| formula | space group | case | method | result |
|---|---|---|---|---|
| sodium hexafluoroiridate(IV) | P-31m, No. 162 | - | rev-vdW-DF2 | near-Fermi-level density of states (DOS, window half-width ≈ 0.2 eV) 0.845 states/eV per atom; electron spin polarization in an energy window around EF -97.32 %; largest single-site spin moment (m_max) 0.696 Bohr magnetons |
| Ga3Sn2 | R-3m, No. 166 | - | WC | near-Fermi-level density of states (DOS, window half-width ≈ 0.2 eV) 0.437 states/eV per atom |
| PdCuAsO | P4/nmm | +1.5% biaxial strain in the (001) plane | LDA+U | near-Fermi-level density of states (DOS, window half-width ≈ 0.2 eV) 0.528 states/eV per atom |
| Ge2TeSe6 | C2/m, No. 12 | - | r2SCAN+rVV10 | near-Fermi-level density of states (DOS, window half-width ≈ 0.2 eV) 0.143 states/eV per atom |
| Hf4Fe3Ir | P4/mmm, No. 123 | - | TASK | near-Fermi-level density of states (DOS, window half-width ≈ 0.2 eV) 0.613 states/eV per atom; largest single-site spin moment (m_max) 2.238 Bohr magnetons |
| Sr2Pd4As3Bi | P-4m2 | - | LAK | near-Fermi-level density of states (DOS, window half-width ≈ 0.2 eV) 0.472 states/eV per atom |
| ordered Hf0.5Zr0.5Se0.5Te2.5 | Pm, No. 6 | - | r2SCAN+D3(BJ) | near-Fermi-level density of states (DOS, window half-width ≈ 0.2 eV) 0.229 states/eV per atom |
| TaW7 | P4/mmm, No. 123 | +2% biaxial strain in (100), no Poisson relaxation | DFT (PBEsol) | near-Fermi-level density of states (DOS, window half-width ≈ 0.2 eV) 0.374 states/eV per atom; elastic strain energy 26.60 meV/atom; mean in-plane stress (negative in compression) 12.96 GPa |